U3Sb4 [I-43d], Ta substituting for U, 1 in 12 | PBEsol (remark: doubtful: the moment doesn't fit the electron count, so bands are partly filled on this k-mesh) | total spin magnetic moment of the cell 22.5 Bohr magnetons | maximum atom-resolved spin moment 1.938 Bohr magnetons
YMnNiGe2 [I-4m2, No. 119], (100) face, 4.0-Å-thick slab | r2SCAN | DOS within ~0.2 eV of E_F 0.395 states/eV per atom | spin polarisation of the electronic states near the Fermi level 50.50 % | maximum atom-resolved spin moment 4.111 Bohr magnetons
Zr5Sn3N [P6_3/mcm, No. 193], neutral Zr interstitial (Zr_i), 36 atoms per supercell | r2SCAN | maximum host-atom displacement 1.085 Å
SrCuO2, (100) film, about 9 Å thick, with Co for the outermost Cu | PBEsol | DOS within ~0.2 eV of E_F 0.549 states/eV per atom | maximum atom-resolved spin moment 1.516 Bohr magnetons